DFT results

1. CdAs2 (100) (#92), 8.4 Å slab: DFT-HSE06 computed band-gap energy 0.63 eV; vs expt.: bulk CdAs2 (I4122): band gap 1.0 eV (approximate value, crystalline)
2. BeNaAgSnSe4 (#82): PBEsol+D3(BJ) (remark: doubtful: the gap is so narrow that the bands may be crossed or inverted) computed band-gap energy 0.14 eV
3. CdO (0001) (#194), 7.1 Å slab: TASK computed band-gap energy 1.63 eV; vs expt.: bulk CdO (Fm-3m): optical gap 2.3 eV (direct)
4. SrCuAs (P-6m2), (11-20) surface, 8.3 Å film: DFT-HSE06 computed band-gap energy 0.92 eV
5. Ge3O4, (010)-oriented film, roughly 12 Å in thickness, outermost O sites occupied by S: HISS computed band-gap energy 2.01 eV
6. CoTi2Ge2 (#127): DFT-HSE06 computed band-gap energy 0.00 eV
7. ε1-Cu3Ge: DFT-HSE06 computed band-gap energy 0.00 eV
8. Ca2Ni2Ge (C2/c), (100) surface, 8.9 Å film: DFT-r2SCAN computed band-gap energy 0.00 eV
9. Zr2TaS6 (C2/m): vdW-DF-C09 computed band-gap energy 0.00 eV
10. YSc2Te4 (001) (#12), 12.8 Å slab: HSE03 computed band-gap energy 0.00 eV
11. Ba4SnSi2Ge9 (#8): HSE12s computed band-gap energy 0.00 eV
12. ScPt4Al3 (11-20) (#166), 6.4 Å slab: HSE12s computed band-gap energy 0.00 eV
13. TiNb2Mo (110) (#225), 9.1 Å slab: DFT-HSE06 computed band-gap energy 0.00 eV
14. Ca2Pd6Ge3 (10-10) (#189), 6.3 Å slab: WC computed band-gap energy 0.00 eV
15. Ba2MgB2S6 (100) (#12), 14.9 Å slab: DFT-PBEsol computed band-gap energy 1.50 eV
16. FeB2, (10-10)-oriented film, roughly 10 Å in thickness, outermost Fe sites occupied by Mn: PBEsol+DMFT computed band-gap energy 0.00 eV
17. Hf2AgCu (#99): GAM computed band-gap energy 0.00 eV
18. KNa2P (100) (#59), 19.6 Å slab: DFT-HSE06 computed band-gap energy 0.66 eV
19. WSTe (#216): HSE12s computed band-gap energy 0.00 eV
20. W6S8Te3Se (#8): r²SCAN+D3(BJ) computed band-gap energy 0.16 eV
21. Sc2C3N6 (C2/m): GLLB-SC computed band-gap energy 3.79 eV
22. Zr2Pd2AlSb (110) (#122), 8.8 Å slab: WC computed band-gap energy 0.00 eV
23. Ru4CuAl5 (101) (#123), 11.8 Å slab: DFT-HSE06 computed band-gap energy 0.00 eV
24. Cd3Zn2SeTe4 (#8): B1WC computed band-gap energy 1.35 eV
25. SbPS4 (C2221): DFT-HSE06 computed band-gap energy 2.71 eV
26. KMnVF6 (P312), (11-20) surface, 8.2 Å film: WC computed band-gap energy 0.00 eV
27. TaMo3Ir8Co4 (#8): DFT-PBEsol computed band-gap energy 0.00 eV
28. NaLiC2N2 (#26): DFT (LDA) computed band-gap energy 5.55 eV
29. Ba2Sr2Zn, (001) film, about 13 Å thick (on the ordered crystal's own axes): DFT-r2SCAN computed band-gap energy 0.00 eV
30. As3Se4 (#166), two-dimensional (2D) nanosheet, 2 ML: r²SCAN+D3(BJ) computed band-gap energy 0.00 eV
31. Ba2CaRuO6 (110) (#225), 5.9 Å slab: HISS (remark: not the ground state) computed band-gap energy 2.64 eV
32. Tl2PtCl4Br2 (#139): DFT-HSE06 computed band-gap energy 2.49 eV